r2SCAN+rVV10 gives an isolated aluminum adatom on the (110) surface of molybdenum subjected to 1.5% tensile biaxial strain a distance to the nearest Mo atom (at the easiest hop's saddle) of 2.54 Å, a height above the clean surface's outermost atom (at the easiest hop's saddle) of 2.00 Å, a Bader charge (at the easiest hop's saddle) of 0.56 e and a magnitude of its Hirshfeld spin moment (at the easiest hop's saddle) of 0.00 μB.